Calculated properties

dielectric-dependent PBE0 run on a-Y0.6Be0.4O1.11N0.12/4H-SiC interface (remark: a learned potential made the glass) finished: calculated insulator gap = 5.123 eV
dielectric-dependent PBE0 run on a-Sc0.9Sr0.1O1.45/4H-SiC interface (remark: a learned potential made the glass) finished: calculated insulator gap = 5.912 eV